Calculated properties

## In3O2F5 (Pnma)
r2SCAN results
average net Bader charge per In atom: 2.13 e
average net Bader charge per O atom: -1.26 e
average net Bader charge per F atom: -0.77 e

## ScIrIn5 (P4/mmm)
r2SCAN results
average net Bader charge per Sc atom: 1.40 e
average net Bader charge per Ir atom: -1.36 e
average net Bader charge per In atom: -0.01 e

## MgCr3O9 (Cc)
r2SCAN+U results
average net Bader charge per Mg atom: 1.78 e
average net Bader charge per Cr atom: 2.17 e
average net Bader charge per O atom: -0.92 e

## CePt2In7 (I4/mmm)
r2SCAN results
average net Bader charge per Ce atom: 1.21 e
average net Bader charge per Pt atom: -1.35 e
average net Bader charge per In atom: 0.21 e

## Sr2Y2Ge2O (I4/mmm)
r2SCAN results
average net Bader charge per Sr atom: 1.37 e
average net Bader charge per Y atom: 1.69 e
average net Bader charge per Ge atom: -2.29 e
average net Bader charge per O atom: -1.53 e

## Y6Mg23Sb (Fm-3m)
r2SCAN results
average net Bader charge per Y atom: 1.33 e
average net Bader charge per Mg atom: -0.26 e
average net Bader charge per Sb atom: -2.11 e

## LaYAu2Si2 (P-3m1)
r2SCAN results
average net Bader charge per La atom: 1.63 e
average net Bader charge per Y atom: 1.84 e
average net Bader charge per Au atom: -1.43 e
average net Bader charge per Si atom: -0.30 e

## Nd3Pt7Sb4 (C2/m)
r2SCAN results
average net Bader charge per Nd atom: 1.70 e
average net Bader charge per Pt atom: -0.90 e
average net Bader charge per Sb atom: 0.31 e

## Ti2CrCo (P4/mmm)
r2SCAN results
average net Bader charge per Ti atom: 1.13 e
average net Bader charge per Cr atom: -0.77 e
average net Bader charge per Co atom: -1.49 e

## Ca2MnTcN4 (Pmmn)
r2SCAN results
average net Bader charge per Ca atom: 1.49 e
average net Bader charge per Mn atom: 1.28 e
average net Bader charge per Tc atom: 1.69 e
average net Bader charge per N atom: -1.48 e

## Rb2Cr2O7 (rubidium bichromate) (C2/c)
r2SCAN results
average net Bader charge per Rb atom: 0.91 e
average net Bader charge per Cr atom: 2.18 e
average net Bader charge per O atom: -0.88 e

## Ti4CBi2 (Pbam)
r2SCAN results
average net Bader charge per Ti atom: 1.24 e
average net Bader charge per C atom: -2.34 e
average net Bader charge per Bi atom: -1.32 e